Computed values

[r2SCAN+rVV10] cesium bisulfate (space group P2_1/m, no. 11): mass per unit volume = 3.53 g/cm^3, ΔE vs. competing phases = 10 meV atom⁻¹, cohesive energy (E_coh) = 4.22 eV/atom; vs observed: CsHSO4 (P21/c): density 3.352 g/cm³ (289 K)